formula & space group & case & functional & result \\
\hline
ordered In₀.₂₅Al₀.₇₅P & Cm, monoclinic & (0 1 0)-oriented surface, t_film = 5.9 Å & mBEEF & theoretical Eg 1.70 eV \\
Mg2Si & Fm-3m & Ru substituting for Mg, 1 in 32 & LAK & theoretical HOMO-LUMO energy gap ΔEHL 0.000 eV \\
In₅Ni₂Zr & I4/mmm, tetragonal & - & r²SCAN & unit-cell parameter a 4.338 Å; c lattice constant 15.89 Å; mass density 8.693 g/cc; average nearest-neighbor distance 2.730 Å; minimum distance between any two atoms 2.618 Å \\
Ga₂Rh₂Y & P4/nmm, tetragonal & (1 0 0)-oriented surface, t_film = 8.4 Å & GGA-PBEsol & electron work function 4.05 eV \\
Ba4Mg2RhCu & P-6m2 & neutral Rh-on-Mg antisite (next to 3 Rh), 32-atom cell & GGA-PBEsol & electronic density of states near the Fermi level (within about 0.4 eV) 0.896 states/eV per atom \\
PdPt₅ & P4/mmm, tetragonal & point defect Cd_{Pd}, 1 out of 4 & HSE & ΔE_sub -1.20 eV \\
Au₇Sb₃ & P1̄, triclinic & point defect Au_{Sb}× (10-fold site), 30-atom supercell & rev-vdW-DF2 & electronic density of states near the Fermi level (within about 0.4 eV) 0.384 states/eV per atom \\
Zn₂Sr₄N₂AsP & Pm, monoclinic & - & PET-OMAD-S (machine-learned potential) & E_form -0.87 eV per atom \\